Ge3Sn2Pb3 (Fmm2)
functional: DFT-PBEsol
remark: doubtful: the cell and its end members may not have kept one structure
Ge3Sn5–Ge3Pb5 mixing energy (Fmm2 endmembers as reference): 14.47 meV atom⁻¹